atomistic model 2 of SiO<sub>2</sub> on the (001) surface of silicon, O atom (bonded to 2 Si at 1.61 Å with an angle of 128°; 2.3 Å from the defect's centre; 0.1 Å into the amorphous SiO2 from the interface) at a regular Si-Si bond with added Cl (charge 0; spin moment 1 μB; 1.0 Å into the Si from the interface) in a stack by HSE06 (remark: one small model of the interface; the named bond stays whole, and another breaks) -> intrinsic-atomic-orbital (IAO) charge of O (ground state) -0.92 e
a-Al<sub>2</sub>O<sub>3</sub> on a-In<sub>3</sub>GaZn<sub>2</sub>O<sub>8</sub>, O atom (bonded to 3 Al at 1.82 to 1.87 Å; 2.0 Å from the defect's centre; 1.3 Å into the amorphous Al2O3 from the interface) at an O vacancy (charge +2; 0.6 Å into the amorphous In3GaZn2O8 from the interface) in a stack by HSE06 (remark: one small model of the interface; includes a wider rearrangement of the stack; atoms move off their sites) -> intrinsic-atomic-orbital (IAO) charge of O (ground state) -0.90 e
a-Al<sub>2</sub>O<sub>3</sub> on a-SiO<sub>2</sub>, O atom (bonded to 2 Si at 1.59 to 1.62 Å with an angle of 143°; 3.4 Å from the defect's centre; 1.0 Å into the amorphous SiO2 from the interface) at interstitial H (charge +1; 2.3 Å into the amorphous SiO2 from the interface) in a stack by HSE06 (remark: one small model of the interface; includes a wider rearrangement of the stack) -> intrinsic-atomic-orbital (IAO) charge of O (ground state) -0.91 e
a-HfO<sub>2</sub> on a-InGaZnO<sub>4</sub>, O atom (bonded to 3 Zn at 1.92 to 2.09 Å and 1 In at 2.10 Å; 2.9 Å from the defect's centre; 0.2 Å into the amorphous InGaZnO4 from the interface) at an O vacancy with added F (charge +1; 0.9 Å into the amorphous InGaZnO4 from the interface) in a stack by HSE06 (remark: one small model of the interface; includes a wider rearrangement of the stack) -> intrinsic-atomic-orbital (IAO) charge of O (ground state) -1.21 e